revTPSS run on orthorhombic Sn2BiNbO6 (#25) (remark: doubtful) finished: hole mass (harmonic mean over directions) = 0.864 m_e
PBEsol run on monoclinic In2YAl3N6 (#8), (001) plane strained biaxially by -0.5% finished: hole mass (harmonic mean over directions) = 1.323 m_e, energy relative to the unstrained cell = 0.572 meV/atom, mean in-plane stress, positive in tension = -1.303 GPa
r2SCAN run on tetragonal Sr2HfTiO6 (#123) (remark: doubtful) finished: hole mass (harmonic mean over directions) = 1.329 m_e
PBEsol run on tetragonal GaInAl2N4 (#123), under an applied pressure of 8 GPa (remark: doubtful) finished: hole mass (harmonic mean over directions) = 0.478 m_e
r2SCAN run on tetragonal CaZn3O4 (#121) finished: hole mass (harmonic mean over directions) = 1.155 m_e
GLLB-SC run on Ga5Al3N8 (Cm), +1.5% uniaxial strain along [001], other dimensions held finished: hole mass (harmonic mean over directions) = 0.553 m_e
PBE+D4 run on hexagonal In2SeS (#187) finished: hole mass (harmonic mean over directions) = 0.163 m_e
LDA run on SrCaZr2O6 (P4/mmm) (remark: doubtful) finished: hole mass (harmonic mean over directions) = 1.242 m_e
PBEsol+D3(BJ) run on rhombohedral NaBrF2 (#166) finished: hole mass (harmonic mean over directions) = 2.318 m_e
PBEsol run on tetragonal CsReS4 (#141) finished: hole mass (harmonic mean over directions) = 0.856 m_e
rev-vdW-DF2 run on rhombohedral MnPSe3 (#148), shear strain of +3% between the [11-20] and [1-100] directions (remark: doubtful) finished: hole mass (harmonic mean over directions) = 1.014 m_e
PBE run on ferroelectric LiTaO3, +1% equibiaxial strain in (0001), other strain components zero (remark: doubtful) finished: hole mass (harmonic mean over directions) = 2.113 m_e